Computed values

compound & space group & case & lab value & theory & remark & result \\
\hline
Pb2HfZrO6 & P4/mmm & - & - & SevenNet-l3i5 (machine-learned potential) & without LO-TO splitting & highest phonon wavenumber at q = 0 (without LO–TO splitting) 721 1/cm \\
Ga2AsCl & Pmn21 & - & - & DFT (PBEsol) & doubtful & electron effective mass 0.43 m_0 \\
chalcopyrite P2SnZn & I-42d, tetragonal & - & static permittivity = 10 (chalcopyrite, 300 K) & DFT (PBEsol) & doubtful & total (electronic + ionic) dielectric constant 14.7 \\
trigonal NbSTe & P-3m1, trigonal & P3m1 site ordering, fraction of unlike pairs = 25% & - & PET-MAD-S 1.6 (machine-learned potential) & doubtful: it includes the strain energy of another functional's geometry & energy per atom referenced to the P-6m2-ordered phase with 30% unlike pairs -19.05 meV per atom \\
beta-quartz O2Si & - & at p = 4 GPa & O2Si (quartz, P3121) at ambient pressure: band gap = 9.0 eV (approximate) & DFT (PBE) & - & theoretical band gap 5.78 eV \\
Zr3VO8 & Pm-3m & - & - & r2SCAN meta-GGA & - & magnetization M 0.08 Bohr magnetons per atom \\
tetragonal BaCaO6Ti2 & I-42m, tetragonal & lattice parameters set to SrCaTi2O6 values & - & revPBE & - & theoretical band gap 2.22 eV \\
Bi2TiAlO6 & R3 & - & - & MACE-MPA-0 (machine-learned potential) & - & B0 114 GPa \\
monoclinic C2GeSi2Sn & Cm, monoclinic & ε_[010] = +0.5%, uniaxial & - & r2SCAN meta-GGA & - & a-axis lattice constant 11.43 Å; lattice constant b 3.499 Å; unit cell dimension c 5.027 Å; volumetric mass density 4.931 g/cm3; average nearest-neighbour interatomic distance 2.022 Å; shortest Ge–neighbor distance in the first coordination shell 2.302 Å \\
15R-CSi & - & (0001)-plane biaxial strain: -1.2% & - & PET-OMAD-S+D3(BJ) (machine-learned potential) & - & elastic strain energy 5.505 meV per atom; average in-plane normal stress (+ tensile, − compressive) -7.363 GPa \\
tetragonal Al4Cu3Pt & P4/mmm, tetragonal & (001)-plane biaxial strain: +3% & - & DFT (PBEsol) & - & perpendicular strain ε⊥ along the (001) normal -3.472 % \\
rhombohedral C4GeSi5 & R3m, rhombohedral & - & - & optB88-vdW & doubtful: it includes the strain energy of another functional's geometry & E_f -0.02 eV/atom \\
rhombohedral AgAsBiI & R3m, rhombohedral & - & - & DFT-LDA & - & frequency of the lowest Γ-point optical mode (negative values denote imaginary frequencies) 52.62 1/cm \\
orthorhombic CoRu3 & Imm2, orthorhombic & ε_[010] = +3%, uniaxial & - & PBE+rVV10L & doubtful & elastic strain energy 16.51 meV per atom; uniaxial normal stress (compression negative) 13.64 GPa \\
Ruddlesden-Popper O4SnSr2 & I4/mmm, tetragonal & (100)-plane biaxial strain: +1.2% & - & DFT (PBEsol) & - & mean atomic volume 15.1 Å³/atom \\
tetragonal CSi3 & P-4m2, tetragonal & - & - & MACE-MPA-0 (machine-learned potential) & doubtful: it relaxed to a cell whose proportions differ from the given one's by over 8% & elastic modulus C44 60.24 GPa \\